Computed values

crystal  space group  system  method  remark  As 3d core-level shift relative to the perfect crystal [eV]
zinc-blende GaAs  F-43m  vacancy of Ga next to interstitial H, charge -2, atom: As with 3 Ga at 2.41 to 2.42 Å, 2.2 Å from the defect  HSE06 ΔSCF on r2SCAN geometries  such values missed their lab check; one k-point can split like atoms by about 0.3 eV  -1.15